Computed values

TbMoB4 in Pbam by r²SCAN => hole mass (along c) 0.24 m_e, hole mass (along a) 0.51 m_e, hole mass (along b) 1.9 m_e
CaY3Ti4O12 in P1 by r2SCAN+U => hole mass (along c) 4.4 m_e, hole mass (at 13° from [1−10]) 7.9 m_e, hole mass (at 16° from [110]) 11 m_e
K2Pd3S4 in Fddd by r²SCAN => hole mass (along b) 4.9 m_e, hole mass (along a) 6.4 m_e, hole mass (along c) 13 m_e
La6O8Se in R-3 by r²SCAN => hole mass (in the ab plane) 3.9 m_e, hole mass (along c) 2.6 m_e
ordered KSe0.5S2.5 in P1 by r2SCAN+rVV10 => hole mass (at 17° from c) 1.8 m_e, hole mass (at 19° from the normal to the bc plane) 3.5 m_e, hole mass (at 18° from the normal to the ac plane) 16 m_e
Li7B18Cl in Amm2 by r²SCAN => hole mass (along a) 0.21 m_e, hole mass (along c) 0.43 m_e, hole mass (along b) 0.74 m_e
InSe in C2/m by r2SCAN+rVV10 => hole mass (at 16° from the normal to the bc plane) 0.16 m_e, hole mass (along b) 2.8 m_e, hole mass (at 16° from c) 3.1 m_e [expt.: InSe (γ, R3m): hole mass = 0.73 m_e (in the basal plane, photoluminescence)]
Rb6Cu2O5 in Cm by r²SCAN => hole mass (at 8° from [101]) 6.8 m_e, hole mass (at 10° from [10−1]) 40 m_e
Dy2OS2 in Pnma by r²SCAN => hole mass (along a) 0.79 m_e, hole mass (along c) 2.5 m_e, hole mass (along b) 2.9 m_e
CoFeSbO6 in P-31c by r2SCAN+U => hole mass (in the ab plane) 3.4 m_e, hole mass (along c) 1.5 m_e
CuGaMo2O8 in C2/c by r²SCAN => hole mass (at 5° from a) 2.2 m_e, hole mass (at 5° from the normal to the ab plane) 5.0 m_e, hole mass (along b) 11 m_e
Y6MnGe2S14 in P3 by r²SCAN => hole mass (in the ab plane) 16 m_e
Cs3Ba2PuO6 in C2/m by r²SCAN => hole mass (along b) 8.1 m_e, hole mass (at 5° from [10−1]) 18 m_e, hole mass (at 9° from [101]) 28 m_e
Zr3WN6 in Cmc21 by r²SCAN => hole mass (along c) 0.87 m_e, hole mass (along a) 5.5 m_e, hole mass (along b) 8.8 m_e
C20H13Cl2N3 in P-1 by r2SCAN+rVV10 => hole mass (at 17° from [101]) 1.1 m_e, hole mass (at 24° from [10−1]) 12 m_e, hole mass (at 4° from the normal to the ac plane) 41 m_e
RbNi(CN)2Cl in I4/mmm by r²SCAN => hole mass (in the ab plane) 11 m_e, hole mass (along c) 0.73 m_e
AsSeS in P21 by r2SCAN+rVV10 => hole mass (along a) 0.48 m_e, hole mass (normal to the ab plane) 1.9 m_e, hole mass (along b) 2.5 m_e
Ac2FeCrO6 in P4/mmm by r2SCAN+U => hole mass (in the ab plane) 2.8 m_e, hole mass (along c) 7.8 m_e
NaBr·2H2O in P21/c by r2SCAN+rVV10 => hole mass (at 12° from [101]) 11 m_e, hole mass (along b) 15 m_e, hole mass (at 12° from [10−1]) 42 m_e
Ra3SrPo4 in Cmmm by r2SCAN+rVV10 => hole mass (along b) 0.65 m_e, hole mass (along c) 0.67 m_e, hole mass (along a) 0.69 m_e
Cs2KGaP2 in Ibam by r2SCAN+rVV10 => hole mass (along c) 0.88 m_e, hole mass (along a) 1.2 m_e, hole mass (along b) 2.7 m_e
C16H19NO4 in P21 by r2SCAN+rVV10 => hole mass (along b) 20 m_e, hole mass (at 7° from a) 44 m_e
AgCoO3 in P-1 by r2SCAN+U => hole mass (at 19° from [1−11]) 1.3 m_e, hole mass (at 5° from b) 3.1 m_e, hole mass (at 7° from [10−1]) 5.6 m_e
C12H18Cl4N2 in P-1 by r2SCAN+rVV10 => hole mass (along a) 2.0 m_e, hole mass (at 5° from the normal to the ac plane) 47 m_e
SrCrN2 in P21/c by r²SCAN => hole mass (at 7° from c) 0.78 m_e, hole mass (at 7° from the normal to the bc plane) 8.2 m_e
TlCuScBr6 in C2 by r2SCAN+rVV10 => hole mass (at 6° from [10−1]) 0.96 m_e, hole mass (at 8° from [101]) 3.5 m_e, hole mass (along b) 4.1 m_e
NaCaHCl2 in P4/nmm by r²SCAN => hole mass (in the ab plane) 4.3 m_e
IrSeBr in P3m1 by r2SCAN+rVV10 => hole mass (in the ab plane) 0.94 m_e, hole mass (along c) 1.3 m_e
LiAg2AsSe4 in I-4 by r2SCAN+rVV10 => hole mass (in the ab plane) 1.0 m_e, hole mass (along c) 0.76 m_e
C16H11F3N2O3 in P-1 by r2SCAN+rVV10 => hole mass (at 6° from [110]) 8.5 m_e, hole mass (at 22° from [1−11]) 26 m_e
CaSe2O5 in Pbca by r²SCAN => hole mass (along a) 2.3 m_e, hole mass (along c) 2.7 m_e, hole mass (along b) 28 m_e
Nb2Sb2S7 in Imm2 by r2SCAN+rVV10 => hole mass (along a) 1.6 m_e, hole mass (along b) 5.8 m_e, hole mass (along c) 9.2 m_e